Simulation summary

We ran revPBE on a Li-on-Be substitution in chalcopyrite BeGeP₂ (1 in 8) (remark: doubtful) and found that its net spin magnetic moment per cell is 0.001 μB and its largest atomic spin magnetic moment is 0.000 μB. When an As-on-Se substitution in ZrSn₂S₅Se [No. 156] (1 in 4) is calculated with LDA (remark: doubtful: the moment doesn't fit the electron count, so bands are partly filled on this k-mesh), the net spin magnetic moment per cell is 0.778 μB and the largest atomic spin magnetic moment is 0.324 μB. When N substituting for S (site 7 of 7) in Sn4S7Se [Pm] (1 in 14) is calculated with PBE+D3(BJ) (remark: doubtful), the net spin magnetic moment per cell is 0.999 μB. When a neutral I-on-Ti antisite in α-TiNI [Pmmn] (24-atom cell) is calculated with vdW-DF-C09 (remark: doubtful), the net spin magnetic moment per cell is 0.004 μB and the largest atomic spin magnetic moment is 0.001 μB. We ran PBEsol on the neutral Zn vacancy (site 2 of 2) in CdZn₃S₂Se₂ [No. 35] (32-atom cell) (remark: doubtful: the moment doesn't fit the electron count, so bands are partly filled on this k-mesh) and found that its net spin magnetic moment per cell is 0.863 μB and its largest atomic spin magnetic moment is 0.111 μB. We ran r²SCAN on a P-on-Ge substitution in SiGe [No. 156] (1 in 18) (remark: doubtful) and found that its net spin magnetic moment per cell is 0.000 μB and its largest atomic spin magnetic moment is 0.000 μB. We ran LDA on a neutral Sn vacancy in SnGeO4 [P2/c] (24-atom cell) and found that its net spin magnetic moment per cell is 4 μB and its largest atomic spin magnetic moment is 0.669 μB. We ran PBE on a Ge-on-Sb substitution in In₂AlAs₂Sb [No. 156] (1 in 4) (remark: doubtful: the moment doesn't fit the electron count, so bands are partly filled on this k-mesh) and found that its net spin magnetic moment per cell is 0.625 μB and its largest atomic spin magnetic moment is 0.163 μB. When a neutral O vacancy (next to 1 Ti) in BaTiO3 [Pm] (30-atom cell) is calculated with PBE (remark: doubtful), the net spin magnetic moment per cell is 0.163 μB and the largest atomic spin magnetic moment is 0.063 μB. We ran PBEsol on the neutral Cd vacancy (site 2 of 2) in Cd₂HgZn₂S₅ [No. 160] (30-atom cell) (remark: doubtful: the moment doesn't fit the electron count, so bands are partly filled on this k-mesh) and found that its net spin magnetic moment per cell is 0.551 μB and its largest atomic spin magnetic moment is 0.063 μB. We ran PBE+D3(BJ) on the neutral Ga vacancy (site 4 of 4) in Ga₄Se₃S [No. 156] (32-atom cell) (remark: doubtful: the moment doesn't fit the electron count, so bands are partly filled on this k-mesh) and found that its net spin magnetic moment per cell is 0.555 μB and its largest atomic spin magnetic moment is 0.036 μB. When a Fe-on-Zr substitution in cubic barium zirconate [No. 221] (25% Fe) is calculated with PBE+U, the net spin magnetic moment per cell is 4 μB and the largest atomic spin magnetic moment is 3.950 μB. We ran PBE on an As-on-C substitution (site 2 of 5) in SnSi₄C₅ [No. 160] (1 in 15) (remark: doubtful) and found that its net spin magnetic moment per cell is 0.123 μB and its largest atomic spin magnetic moment is 0.005 μB. When a neutral Ta self-interstitial in La₂TaNbO₈ [No. 3] (24-atom cell) is calculated with AM05 (remark: doubtful: the moment doesn't fit the electron count, so bands are partly filled on this k-mesh), the net spin magnetic moment per cell is 0.824 μB and the largest atomic spin magnetic moment is 0.303 μB. When a S-on-Cl substitution in calcium hydride chloride [No. 194] (1 in 8) is calculated with TPSS (remark: doubtful: the moment doesn't fit the electron count, so bands are partly filled on this k-mesh), the net spin magnetic moment per cell is 0.778 μB and the largest atomic spin magnetic moment is 0.215 μB. When the neutral Ga vacancy (4-fold site) in GaAlO₃ [No. 1] (30-atom cell) is calculated with PBE, the net spin magnetic moment per cell is 3 μB and the largest atomic spin magnetic moment is 0.446 μB.